First-principles data

compound  space group  functional  E_form [eV per atom]
LiIr2SnSi2  P63/mmc  DFT-r2SCAN  -0.55